DFT results

Compound  Space group  Case  Theory  Result
Cs2MgTe2  P42/mcm  -  r2SCAN+rVV10  volume 44 Å³/atom
cubic Sr<sub>2</sub>GaRuO<sub>6</sub>  Pm-3m  -  HSE06  calculated direct band gap 1.95 eV; theoretical density 6.19 g/cm^3; formation energy ΔE<sub>cp</sub> relative to the most competing phases 40 meV atom⁻¹
γ-SeO<sub>2</sub>  -  (110) facet  r2SCAN+rVV10  surface energy σ 0.6 J/m²
monoclinic Bi<sub>2</sub>MnSnS<sub>6</sub>  C2/m  -  r2SCAN+rVV10  largest atomic magnetic moment 4.22 μ_B; magnetization 0.00 T; lowest energy among non-FM spin configurations, referenced to FM -15 meV per magnetic atom